First-principles data

Calculations on Zn-site Mg complexed with a Zn-site vacancy (Mg$_\text{Zn}$–V$_\text{Zn}$) in wurtzite ZnO (charge +1, spin 3/2, about Cs symmetry, nucleus: Zn with 4 O at 1.94 to 2.00 Å, 2.0 Å from the atom with the most spin, mean of 2 alike, the higher in isotropic coupling's size of 2 such) with r²SCAN on HSE06 geometries (remark: the isotropic part lacks core polarization) yield an isotropic part of the zinc-67 hyperfine coupling of -7.02 MHz and a ⁶⁷Zn dipolar hyperfine coupling T (A∥ = a$_{iso}$ + 2T) of -0.70 MHz.

With r²SCAN on HSE06 geometries, we obtain for Si on Ga's site next to a vacancy of In in InGaZnO4 (P2/m) (Ga and Zn ordered in rows, charge -1, spin 1/2, on the In site with 6 O at a mean 2.19 Å, about C1 symmetry, nucleus: Zn with 5 O at 1.96 to 2.18 Å, 2.02 Å from the atom with the most spin) (remark: the isotropic part lacks core polarization) an isotropic part of the zinc-67 hyperfine coupling of -28.3 MHz and a ⁶⁷Zn dipolar hyperfine coupling T (A∥ = a$_{iso}$ + 2T) of 3.78 MHz.